the gas-phase protolysis Ir(acac)(cod) + HI → Ir(cod)I + Hacac (Hacac: acetylacetone (enol), acac: acetylacetonate, cod: 1,5-cyclooctadiene) was studied in transition-state theory with Eckart tunneling on ωB97M-V//ωB97X-D3(BJ) (remark: this method missed its lab check on rates), where its log10 of the reaction probability per collision (100 °C, high-pressure limit) equals -7.6, its log10 of the reaction probability per collision (200 °C, high-pressure limit) equals -6.9, its log10 of the reaction probability per collision (300 °C, high-pressure limit) equals -6.4 and its log10 of the reaction probability per collision (400 °C, high-pressure limit) equals -6.1. the gas-phase dissociation CH2NHMe → CH2=NH + CH3 (parent molecule: methylaminomethyl radical) was studied in B2GP-PLYP-D3(BJ)//ωB97X-D3(BJ) (remark: not checked against measurements), where its bond dissociation energy at 0 K equals 0.82 eV. Within ωB97X-D3(BJ), gaseous Ir(acac) (name: (acetylacetonato)iridium) is found to have a Hirshfeld charge on the Ir atom of 0.05 e and a Hirshfeld charge on the acetylacetonato ligand of -0.05 e. t-phase HfO2 (space group P42/nmc) with 6.25 cation% Y and 6.25 cation% Nb (in-plane lattice fixed to the polar phase's (001) plane at 0% biaxial strain, most stable orientation of this phase, one Hf28Y2Nb2O64 special quasirandom structure) was studied in DFT (PBEsol) (remark: the same calculation in r2SCAN+rVV10 missed its lab check; the tetragonal cell is distorted, and is tetragonal only on average), where its mean static permittivity (at fixed strain) equals 51.3, its static permittivity normal to the film (at fixed strain, with its fourfold axis in the film's plane) equals 61.3, its lowest principal static permittivity (at fixed strain) equals 19.6, its middle principal static permittivity (at fixed strain) equals 54.8 and its highest principal static permittivity (at fixed strain) equals 79.4. The reaction Ru(C6H6)(chd) → Ru(C6H6)* + chd (with further changes of bonds; Ru(C6H6)(chd) = (benzene)(1,3-cyclohexadiene)ruthenium) on OH-terminated amorphous SiO2 (4.1 OH nm⁻²) (1.45 nm² periodic slab model) was studied in ωB97M-V//r2SCAN+rVV10 (remark: not checked against measurements; one patch of a glass that a learned potential made; the slab has a lower form), where its reaction energy (from the separated reactants to the separated products, with the surface annealed) equals 0.85 eV. the gas-phase ion-pair formation e⁻ + NiCl2(cod) → NiCl(cod)⁺ + Cl⁻ + e⁻ (cod: 1,5-cyclooctadiene) was studied in r2SCAN-D4//ωB97X-D3(BJ) (remark: not checked against measurements; a ground state's spin is unsure), where its thermochemical threshold energy at 0 K equals 6.55 eV. a single S adatom on bare TiN(100) was studied in rev-vdW-DF2 (remark: the same calculation in r2SCAN+rVV10 missed its lab check on barriers; the saddle is unconfirmed; the program warned about an electronic state), where its hopping diffusion barrier in the easiest direction equals 0.227 eV. Within transition-state theory on optB88-vdW//r2SCAN+rVV10 (no better than guessing on published processes), the initial uptake of HfCl4 after the inhibitor C6H6 (100 Pa; a layer with a one-molecule gap in each cell wherever it stays) on bare Ru(0001) versus amorphous HfO2 with 6.7 OH per nm² (precursor at 10 Pa) (remark: r2SCAN+rVV10 missed its lab check on sticking probabilities; first steps on ideal surfaces, not a film's selectivity; one patch of a glass that a learned potential made; this approach missed its lab check on selectivity; uptake on HfO2 may be too high; uptake on Ru(0001) may be too high) is found to have a log10 of the uptake rate on Ru(0001) over that on HfO2 (150 °C) of 0.0. Within CCSD(T)//ωB97X-D3(BJ), the gas-phase dissociative ionization e⁻ + BiMe → Bi + CH3⁺ + 2 e⁻ (remark: not checked against measurements) is found to have a thermochemical threshold energy at 0 K of 11.46 eV. The complex formed by the N interstitial and the N interstitial (N_i–N_i) in 4H-SiC [#186] (4H polytype, charge +1, spin 1/2, about C1 symmetry, nucleus: C with 4 Si at 1.79 to 1.91 Å, 2.79 Å from the atom with the most spin) was studied in HSE06 hybrid DFT (remark: this charge is never the stable one), where its isotropic ¹³C hyperfine coupling a equals 20.6 MHz, its axial ¹³C hyperfine coupling b (A∥ = a + 2b) equals 3.52 MHz, its net spin on the atom (in its Voronoi cell) equals 0.031 electrons, its net s spin on the atom (in its PAW sphere) equals 0.003 electrons and its net p spin on the atom (in its PAW sphere) equals 0.018 electrons. Within PBEsol + Boltzmann transport with a constant mean free path, ScZn12 [#139] (r2SCAN-relaxed structure) (remark: the same calculation in r2SCAN missed its lab check; the mean Hall coefficient's sign depends on the scattering that is assumed) is found to have an ordinary weak-field Hall coefficient at 295 K (negative if electron-like) (field along a) of -0.818 ×10⁻¹⁰ m³/C, an ordinary weak-field Hall coefficient at 295 K (negative if electron-like) (field along c) of 4.64 ×10⁻¹⁰ m³/C and an ordinary weak-field Hall coefficient at 295 K (negative if electron-like) (averaged over directions) of 1.00 ×10⁻¹⁰ m³/C. the reaction MoO(NH3)Cl3* → MoOCl3* + NH3* on Mo/N-terminated β-Mo2N(001) was studied in harmonic transition-state theory on rev-vdW-DF2 (remark: this method missed its lab check on barriers; the program warned about an electronic state; a lower minimum than the products' lies just after the saddle; only an estimate, as no saddle converged), where its log10 of the backward rate constant in s⁻¹ (300 °C, per site at unit coverages) equals 4.3. Within HSE06 on r2SCAN geometries, an O atom (bonded to 3 In and 1 Ga; 2.48 Å from the defect) at interstitial H (charge -1; as H on metal; nearest metals In at 1.8 Å, In at 1.9 Å, Ga at 2.8 Å, Ga at 3.2 Å and In at 3.5 Å) in amorphous ternary oxide containing indium and gallium in a mole ratio of 3 to 1 (remark: such values missed their lab check; a learned potential made the glass; usually not the lowest form at this charge) is found to have a quadrupole coupling C_Q of ¹⁷O of 2.48 MHz. Within RPBE ΔSCF on r2SCAN+rVV10 geometries, a C atom (bonded to 2 O and C) of intact adsorbed CF3COOH on adsorbate-free Cu(111) (adsorption density 1.14 nm⁻²) (remark: its lab check passed, but had no case like this) is found to have a core-level C 1s binding energy (from the Fermi level, calibrated to one measured line) of 287.57 eV. Within r2SCAN meta-GGA, an O atom (bonded to 3 Ga; 2.70 Å from the defect) at an O vacancy holding one H (charge -1; as H on metal; the missing O was bonded to 3 Ga; nearest metals Ga at 1.4 Å, Ga at 1.6 Å, Ga at 2.2 Å, Ga at 3.4 Å and Zn at 3.4 Å) in amorphous Ga-Zn oxide (Ga:Zn = 2:1) (remark: not checked against measurements; a learned potential made the glass; metals trap two of the electrons, and in HSE06 such forms are almost never as stable as charge +1; without the cell's charged background, about 0.2 eV higher per unit of positive charge; with the core hole its sign may differ) is found to have an initial-state O 1s binding-energy shift (relative to its element's mean in the defect-free film) of -0.73 eV and an initial-state O 1s binding-energy shift (relative to the same atom without the defect) of -0.20 eV. Within HSE06 hybrid DFT, Mo on Al's site in wurtzite AlN [P63mc] (in its lowest form at each charge) (remark: not checked against measurements) is found to have a change in formation energy at a hydrostatic volume change of -1.5% (charge -1, Fermi level at the valence band top) of 184 meV, a change in formation energy at a hydrostatic volume change of +1.5% (charge -1, Fermi level at the valence band top) of -180 meV, a change in formation energy at -2% biaxial strain in the (001) plane (charge -1, Fermi level at the valence band top) of 587 meV, a change in formation energy at +2% biaxial strain in the (001) plane (charge -1, Fermi level at the valence band top) of -693 meV, a change in formation energy at -1% strain under uniaxial stress along [100] in the most favourable orientation (charge -1, Fermi level at the valence band top) of 103 meV and a change in formation energy at +1% strain under uniaxial stress along [100] in the most favourable orientation (charge -1, Fermi level at the valence band top) of -134 meV.